Calculated properties

We ran r2SCAN+SOC on phosphorus replacing carbon in LaPt2B2C (I4/mmm) (1 out of 5) (remark: doubtful: it includes the strain energy of another functional's geometry) and found that its substitution energy is 0.83 eV.
When rhenium replacing tungsten (site 3 of 3) in W5Al2C3 (R-3m) (1 out of 20) is calculated with r²SCAN (remark: doubtful: the cells may differ in a second way, such as a distortion that only some of them made, so their differences needn't come from the stated change), the substitution energy is -0.08 eV.
We ran rVV10 on As substituting for Te (9-fold site) in WSnS2Te2 (Cm) (1 in 12) (remark: doubtful) and found that its substitution energy is 0.22 eV.
We ran PBEsol on Cd substituting for Zn (site 5 of 5) in Mg2Zn5S7 (R3m) (1 in 15) and found that its substitution energy is 0.41 eV.